Fe5CoPt2 [I4/mmm] by PBEsol+DMFT -> largest lasting moment of a d shell in the paramagnet 2.043 μB, largest instantaneous moment of a d shell 2.518 μB